First-principles data

According to r²SCAN, HfTiTa2Si4 (Pmm2, orthorhombic) has a V/N of 16.1 Å³/atom. According to r²SCAN, YScAlN3 (Imm2, orthorhombic) ((001) plane strained biaxially by +3.6%) has a calculated band gap of 0.97 eV. According to GGA-PBE, TiTa2IrCo8 (Cm, monoclinic) ((001) plane strained biaxially by -1%) has a V/N of 12.1 Å³/atom. According to MACE-MPA-0 (machine-learned potential), NaAu2 (Fd-3m, cubic) has a min. optical phonon freq. at Γ (imag. as negative) of 48.37 1/cm. At the GGA-PBE level, Fe3Ni2 (P4/mmm, tetragonal) shows a density of electronic states g(E) within roughly 0.2 eV on either side of the Fermi level of 0.690 states/eV per atom, a spin polarization around the Fermi energy of -39.68 % and a largest atomic spin magnetic moment of 2.638 μ_B. Experimentally, Fe0.6Ni0.4 (alloy, Fm-3m) has an ordered moment of 2.44 μB (polycrystal, for Fe, 298 K, disordered, neutron scattering). At the r²SCAN level, Cs2NaBiCl6 (P4/mmm, tetragonal) (under 8 GPa) shows a calculated smallest direct gap of 2.349 eV. According to GGA-PBEsol, an ultrathin sheet of TlGaSSe has an average in-plane Young's modulus of the sheet of 50.99 N/m. At the MACE-MPA-0 (machine-learned potential) level, ordered In0.5Ga1.5O3 (R-3, rhombohedral) (ordering with R-3 symmetry, 50% of pairs unlike) shows a V/N of 10.8 Å³/atom. According to rVV10, In3GaSe3S (P3m1, trigonal) ((0001) plane strained biaxially by +2%) has a V/N of 29.4 Å³/atom. At the r²SCAN level, body-centered cubic Ag3PO4 shows a calculated smallest direct gap of 0.689 eV. According to PBE+D3(BJ), t-Te (under 0.5 GPa) has a min. optical phonon freq. at Γ (imag. as negative) of 80.83 1/cm. At the DFT-LDA level, Ce3In (Pm-3m, cubic) shows a V/N of 24.8 Å³/atom. At the GGA-PBE level, ZrCrN2 (P-6m2, hexagonal) (lattice parameters set to ZrWN2 values) (remark: doubtful) shows an average distance from each atom to its closest neighbor of 2.195 Å and a Cr-site bond length averaged over the 6 nearest neighbours of 2.118 Å. According to rev-vdW-DF2, MnSnCl6 (R3) (+3% biaxial strain in the (0001) plane, other dimensions held) has a net magnetic moment μ of 0.62 Bohr magnetons per atom. According to rSCAN, rutile TiO2 (P42/mnm, tetragonal) has a calculated band gap of 2.19 eV. Experiment gives it a band gap of 3.0 eV (rutile). According to PET-OMat-S (machine-learned potential), AgZn2GaO4 (P2/m, monoclinic) (+1.2% [001] uniaxial strain) has a V/N of 11.8 Å³/atom. At the PBE+D3(BJ) level, TiReSe4 (P-6m2, hexagonal) shows a heat of formation of -0.57 eV/atom. According to PET-MAD-S 1.6 (machine-learned potential), SnSi3C4 (P-43m) (+0.5% uniaxial strain along [111]) has a V/N of 11.7 Å³/atom. At the DFT-LDA level, antifluorite K2Se (Fm-3m) (+3% biaxial strain in the (001) plane, other dimensions held) shows a strain energy of 8.776 meV atom⁻¹ and an average in-plane stress (σ_xx + σ_yy)/2 (tensile > 0) of 1.270 GPa. According to r²SCAN, CsLaZr2O6 (Amm2, orthorhombic) has a heat of formation of -3.43 eV/atom. According to PBEsol+U, ZnInAlO4 (R3m) has a V/N of 11.2 Å³/atom. At the GGA-PBE level, Mn6Ni6C (Fd-3m, cubic) shows a V/N of 11.6 Å³/atom. According to vdW-DF2, Ru3Si (Fm-3m, cubic) (remark: doubtful: it includes the strain energy of another functional's geometry) has a heat of formation of 0.28 eV/atom. At the SevenNet-l3i5 (machine-learned potential) level, InAlGa2O6 (Cm, monoclinic) (remark: without LO-TO splitting) shows a maximum zone-center phonon frequency (no LO-TO splitting) of 730 1/cm.